At the AM05 level, a neutral Al-on-Ni antisite in NiCu2Al4 [I4/mmm] (28-atom cell) shows an average DOS within approximately ±0.4 eV of the Fermi level of 0.265 states/eV per atom.
According to LDA (VWN), the (010) surface of TiIr [Cmcm] (12.2 Å film) (remark: doubtful: it includes the strain energy of another functional's geometry) has a surface energy σ of 2.91 J/m².
At the r2SCAN level, orthorhombic GeSi₃C₃Sn [Amm2] shows an a-axis length of 3.342 Å, a b lattice parameter of 6.879 Å and a c-axis lattice parameter of 9.753 Å.
According to PBEsol, the (110) surface of BaScAgS2Se [Cmcm] (7.7 Å film) has a surface energy σ of 0.47 J/m².